When N-site As (As$_{N}$) in cubic Sn$_{2}$La$_{6}$NO [Fm$\bar{3}$m, #225] (site fraction 1/4) is calculated with DFT-HSE06, the density of states N(E) averaged over approximately E$_{F}$ ± 0.4 eV is 0.629 states/eV per atom.

We ran PET-OMat-S (machine-learned potential) on orthorhombic Ni$_{3}$Co$_{3}$Cr$_{2}$S$_{8}$ [F222, #22] and found that its volume per atom is 17.3 Å3/atom.

When Mn substituting for Fe in Fe2AlB2 [Cmmm] (1 in 10) is calculated with DFT-r2SCAN (remark: doubtful), the energy of substitution is -0.07 eV.

We ran HSEsol on tetragonal CuAgScY [P4mm, #99] and found that its calculated energy band gap is 0.00 eV.

We ran HSE12s on BaSrCaLaTe4 [P2/m] and found that its volume per atom is 36.3 Å3/atom.

We ran DFT-r2SCAN on a (001)-oriented surface of monoclinic Cu$_{4}$Ag [C2/m, #12] (film thickness 8.2 Å) and found that its surface energy per unit area is 1.75 J/m^2.

In experiments on ZnTa2O6 (Pbcn), the band gap is 4.36 eV. When ZnTa2O6 [C2/m] is calculated with DFT-PBEsol, the calculated energy band gap is 3.74 eV.

We ran DFT-HSE06 on a (10$\bar{1}$1)-oriented surface of rhombohedral Sn$_{4}$Ti$_{6}$Y [R$\bar{3}$m, #166] (film thickness 14.5 Å) and found that its calculated energy band gap is 0.00 eV.

When tetragonal ZrTi$_{3}$O$_{8}$ [I$\bar{4}$2m, #121] is calculated with DFT-PBEsol, the volume per atom is 10.1 Å3/atom.

We ran DFT-r2SCAN on a neutral Ag-on-In antisite defect (Ag$_{In}$) in tetragonal Ga$_{2}$InAg [P4/mmm, #123] (32-atom supercell) and found that its mean outward NN displacement Δr around the defect is -0.074 Å and its greatest distance moved by any host atom is 0.167 Å.

We ran DFT-r2SCAN on tetragonal Ba$_{2}$TeH$_{2}$ [I4/mmm, #139] and found that its G$_{H}$ is 18.24 GPa, its Hill-averaged Young's modulus is 46.01 GPa, its single-crystal elastic constant C11 is 72.06 GPa, its single-crystal elastic constant C12 is 12.80 GPa, its single-crystal elastic constant C13 is 20.32 GPa and its single-crystal elastic constant C33 is 43.32 GPa.

As measured, bulk KTaO3 (Pm-3m) has a band gap of 3.4 eV. We ran HISS on the (11-20) surface of KTaO3 [R-3] (5.4 Å film) and found that its calculated energy band gap is 6.51 eV.